First-principles data

| formula | symmetry | case | method | remark | result |
|---|---|---|---|---|---|
| Ba2MgSi2O7 | P-421m | P on Si's site, in the growth that favours it most | r²SCAN with HSE06 band edges | further charges may be stable | formation energy E_f of the defect with charge +1 for a Fermi level at the top of the valence band -3.19 eV; formation energy E_f of the defect with charge -1 for a Fermi level at the top of the valence band 7.27 eV |
| GeAsSe | Pnna | germanium vacancy, site 4c at 0.25 0 0.23, in the growth that favours it most | r²SCAN+rVV10 with HSE06 band edges | further charges may be stable | formation energy E_f of the defect with charge +2 for a Fermi level at the top of the valence band 1.78 eV; formation energy E_f of the defect with charge +1 for a Fermi level at the top of the valence band 1.54 eV; formation energy E_f of the defect with charge 0 for a Fermi level at the top of the valence band 2.17 eV; formation energy E_f of the defect with charge -1 for a Fermi level at the top of the valence band 3.01 eV; formation energy E_f of the defect with charge -2 for a Fermi level at the top of the valence band 4.63 eV |